Simulation summary

| crystal | system | method | remark | result |
|---|---|---|---|---|
| CHNH* → CH* + NH* over NiAl(110) terminated by Al and Ni, Al(CH₃) precoverage 5.3 nm⁻² | 0.94 nm² cell | RPBE//rev-vdW-DF2 | - | activation barrier relative to the adsorbed reactant 1.35 eV; transition-state destabilisation relative to the clean surface, both energies referenced to the gas (positive = less stable) 0.60 eV |
| splitting of surface-bound CHC into surface-bound C2 and H on the Al/Rh-terminated (110) face of RhAl already carrying 15.8 adsorbed aluminum atoms per square nanometer | 1.01 nm² cell | rev-vdW-DF2 | this method missed its lab check on clean surfaces' barriers; the surface itself rearranges; an adsorbed state may be short-lived | activation barrier relative to the adsorbed reactant 1.55 eV |
| the reaction SiH2I2* → SiH2I* + I* on Co/Si-terminated CoSi(100) precovered with 4.3 PF3 per nm² | 1.17 nm² cell | rev-vdW-DF2 | this method missed its lab check on clean surfaces' barriers; only an estimate, as no saddle converged | activation barrier relative to the adsorbed reactant 1.25 eV; transition-state energy relative to the separately adsorbed products 1.95 eV; TS energy vs. gas-phase reactant 0.32 eV |
| surface reaction NH₃* → NH₂* + H* over Mo(110) in the presence of 2.3 adsorbed acac groups per nm² | 1.75 nm² cell, acac: acetylacetonate | r2SCAN+rVV10//rev-vdW-DF2 | the same calculation in rev-vdW-DF2 missed its lab check on clean surfaces' barriers; the layer has a lower arrangement that the search missed | activation barrier relative to the adsorbed reactant 0.60 eV |
| the reaction Al(CH3CH(CH2)CH3)3* → Al(CH3CH(CH2)CH3)2* + CH3CH(CH2)CH3* on Al/Sc-terminated Al3Sc(111) precovered with 2.5 (Cp) per nm² | 2.03 nm² cell | RPBE//rev-vdW-DF2 | the surface itself rearranges; the reactant is unbound in this method, so this means little | activation barrier relative to the adsorbed reactant 1.51 eV |
| reaction Al(N(CH3)2)(dmap)* → Al(dmap)* + N(CH3)2* on Al/Cu-terminated θ-CuAl2(101) | dmap: 1-dimethylamino-2-propoxide | optB88-vdW//rev-vdW-DF2 | the same calculation in rev-vdW-DF2 missed its lab check | activation barrier relative to the adsorbed reactant 0.88 eV |
| the reaction cyclo[CCCH2CH2CCCH2CH2]* → cyclo[CCCH2CH2CCCH2CH]* + H* on Ir(100) | - | r2SCAN+rVV10//rev-vdW-DF2 | the same calculation in rev-vdW-DF2 missed its lab check | activation barrier relative to the adsorbed reactant 0.66 eV |
| *PtF₅ → *PtF₄ + *F over Pt(111) | - | optB88-vdW//rev-vdW-DF2 | the same calculation in rev-vdW-DF2 missed its lab check | activation barrier relative to the adsorbed reactant 0.52 eV |
| reaction RuCl2(CO)3* → RuCl2(CO)2* + CO* on Ru/Si-terminated CsCl-type RuSi(110) precovered with 16.5 Ru per nm² | 0.97 nm² cell | r2SCAN+rVV10//rev-vdW-DF2 | the same calculation in rev-vdW-DF2 missed its lab check on clean surfaces' barriers; the program warned about an electronic state; an adsorbed state may be short-lived; it may split as it lands; the surface itself rearranges | activation barrier relative to the adsorbed reactant 0.34 eV |
| SiI₃(ads) → SiI₂(ads) + I(ads) on Ni-terminated δ-Ni₂Si(100) (axes b < a < c), Si-precovered at 13.4 nm⁻² | 1.05 nm² cell | RPBE//rev-vdW-DF2 | the surface itself rearranges | activation barrier relative to the adsorbed reactant 0.67 eV; transition-state energy relative to the separately adsorbed products 1.16 eV |
| Co(CH₂CHCH₂)(CO)₃(ads) → Co(CO)₃(ads) + CH₂CHCH₂(ads) on the Si-terminated (111) surface of CoSi₂ at a CH₃ precoverage of 5.4 nm⁻² | 1.49 nm² cell | RPBE//rev-vdW-DF2 | the surface itself rearranges; the barrier may be far too high, as the path may not begin at the reactant's lowest pose; a lower path may have been missed; the reactant is unbound in this method, so this means little | activation barrier relative to the adsorbed reactant 1.37 eV |
| hydrogen transfer from adsorbed hfac to the Rh(100) surface to form CF₃C(O)CC(CF₃)O* + H* | hfac: hexafluoroacetylacetonate | optB88-vdW//rev-vdW-DF2 | the same calculation in rev-vdW-DF2 missed its lab check | activation barrier relative to the adsorbed reactant 0.68 eV |
| SiF₃CH₃(ads) → SiF₂CH₃(ads) + F(ads) on NiSi(010) (Ni/Si termination, b < a < c) | - | optB88-vdW//rev-vdW-DF2 | the same calculation in rev-vdW-DF2 missed its lab check | activation barrier relative to the adsorbed reactant 0.82 eV; TS energy vs. gas-phase reactant 0.46 eV |
| H-elimination step cyclo[C(CHCH)CHCHCHCH]* → cyclo[C(CHC)CHCHCHCH]* + H* on a RuAl(110) slab with Al/Ru termination | - | RPBE//rev-vdW-DF2 | - | activation barrier relative to the adsorbed reactant 0.64 eV |
| reaction Ru(CH2CHCHCH2)(PhEt)* → Ru(cyclo[C(CH2CH2)CHCHCHCHCH])(CH2CHCHCH2)* + H* on Ru(10-15) precovered with 11.8 H per nm² | 1.69 nm² cell, PhEt: ethylbenzene | RPBE//rev-vdW-DF2 | an adsorbate's ring lies on the surface, and has nearly left its metal | activation barrier relative to the adsorbed reactant 1.52 eV |
| reaction Pt(CH3)3(Cp)* → Pt(cyclo[CCHCHCHCH])(CH3)3* + H* on Si-terminated PtSi(011) (axes b < a < c) precovered with 5.7 Cl per nm² | 1.58 nm² cell | r2SCAN+rVV10//rev-vdW-DF2 | the same calculation in rev-vdW-DF2 missed its lab check on clean surfaces' barriers; the surface itself rearranges; the layer rearranges into a higher form than its reference, and a lower one may exist | activation barrier relative to the adsorbed reactant 1.34 eV; TS energy vs. gas-phase reactant 0.85 eV |
| reaction TaH2(NH3)Cp2* → TaH2Cp2* + NH3* on N-terminated ε-TaN(10-11) | - | r2SCAN+rVV10//rev-vdW-DF2 | the same calculation in rev-vdW-DF2 missed its lab check; an adsorbate's ring lies on the surface, and has nearly left its metal | activation barrier relative to the adsorbed reactant 0.76 eV |
| the reaction Si3H8* → SiH3SiH2* + SiH3* on Si-terminated C54-TiSi2(111) precovered with 15.4 F per nm² | 1.36 nm² cell | RPBE//rev-vdW-DF2 | the surface itself rearranges; the layer rearranges into a lower form than its reference; an adsorbed state may be short-lived; it may split as it lands; the layer has a lower arrangement that the search missed; counts from the reactant's rearranged layer; the top may be too high, as its layer is in a higher form than the reactant's; may include a further rebuilding of the surface; only an estimate, as no saddle converged; the reactant is unbound in this method, so this means little | activation barrier relative to the adsorbed reactant 3.90 eV |
| bond scission in SiH₄* yielding SiH₃* + H* on Si-terminated NbSi₂(101̄2) after adsorption of an additional 13.7 Si atoms nm⁻² | 1.53 nm² cell | rev-vdW-DF2 | this method missed its lab check on clean surfaces' barriers; the layer has a lower arrangement that the search missed | activation barrier relative to the adsorbed reactant 0.61 eV; transition-state energy relative to the separately adsorbed products 1.42 eV; TS energy vs. gas-phase reactant 0.32 eV |
| cyclo[CH(O)CHCHCHCHCH]* → cyclo[CCHCH(O)CHCHCH]* + H* on W(110) | - | RPBE//rev-vdW-DF2 | - | activation barrier relative to the adsorbed reactant 0.68 eV |
| the reaction HfNBr3* → HfNBr2* + Br* on Hf/N-terminated HfN(100) | - | rev-vdW-DF2 | this method missed its lab check | activation barrier relative to the adsorbed reactant 0.46 eV |
| the reaction SiHCl3* → SiHCl2* + Cl* on Si-terminated NiSi2(111) precovered with 1.7 PF3 per nm² | 1.15 nm² cell | rev-vdW-DF2 | this method missed its lab check on clean surfaces' barriers; DFT didn't follow the whole path | activation barrier relative to the adsorbed reactant 0.46 eV; TS energy vs. gas-phase reactant 0.02 eV |
| *CH₃N(C)CH₂C(CH₃)O → *CH₃N(C)CH₂C(CH₂)O + *H over Ni(111) | - | rev-vdW-DF2 | this method missed its lab check | activation barrier relative to the adsorbed reactant 0.52 eV |
| the reaction SiH2I2* → SiH2I* + I* on Si-terminated IrSi(011) (axes b < a < c) precovered with 8.9 Cl per nm² | 1.57 nm² cell | RPBE//rev-vdW-DF2 | it may split as it lands; DFT didn't follow the whole path; the reactant is unbound in this method, so this means little | activation barrier relative to the adsorbed reactant 2.21 eV |